MgHfTiZnAl4 [Pmm2], spin-orbit: if heavy by Ziman's formula (on r2SCAN's electron-phonon coupling, with PBEsol's spin-orbit correction) => relative increase in electron-phonon resistivity with temperature at room temperature in r²SCAN (spin-orbit correction included, if any) 0.393 % per K
ScNb4C4N [I4/mmm] by PBEsol => bulk modulus K 296 GPa
Tc4Os4CN [P-6m2] by r2SCAN => E_form -0.09 eV atom⁻¹
Pb3SbTe2 [I4/mmm] by r2SCAN+rVV10 => atomic volume 33.1 Å³ per atom
LuCuAl4 [I4/mmm] by r2SCAN => magnetization M 0.00 Bohr magnetons per atom
K2AgGaAs2 [Ibam] by r2SCAN+rVV10 => magnetization M 0.00 Bohr magnetons per atom
GaBCH3F3 [P-3m1], gap: G0W0 by the Bethe-Salpeter equation (on r2SCAN's bands, from G0W0's gap) => computed optical gap (first bright exciton, based on the G₀W₀ band gap) 6.96 eV
Ti3W2ReSi12 [C222] by r2SCAN => bulk modulus K 195 GPa
MgIn2S4 [R-3m] by TASK => computed E_gap 2.36 eV
AlMo(BO3)2 [R-3], temperature: 300, mass of: Al, mass: 96.0 by Boltzmann equation in r2SCAN+U, with Al's mass set to 96 (remark: without scattering by spins) => κ_l,avg (300 K, BTE, r2SCAN+U, mass of one element modified) 27.59 W m-1 K-1, lattice thermal conductivity along the most conductive direction at room temperature from the Boltzmann transport equation (r2SCAN+U, atomic mass of one element changed) 29.53 W m-1 K-1, smallest principal value of the lattice thermal conductivity tensor at room temperature from the Boltzmann transport equation with r²SCAN+U and a modified mass for one element 23.70 W m-1 K-1, ratio of κ_ph in the most conductive direction to that in the least conductive at room temperature with one element assigned a different mass (BTE, r2SCAN with Hubbard U) 1.25, isotopically pure κ_lat at room temperature (orientational average, phonon BTE, r²SCAN+U, mass substitution on one element) 28.40 W m-1 K-1, a-axis lattice thermal conductivity at room temperature (BTE, r2SCAN+U, atomic mass of one element modified) 29.53 W m-1 K-1
fergusonite YNbO4 by r2SCAN => high-frequency dielectric constant ε_∞ 4.47, frequency of the lowest-lying optic mode at the zone centre 131 1/cm, highest zone-centre vibrational frequency including the LO shift 844 1/cm, lowest polar transverse optical phonon frequency ω_TO 148 1/cm, static birefringence Δn(0) 1.80
Cu4Au5Al [P4/m] by r2SCAN => E_form -0.14 eV atom⁻¹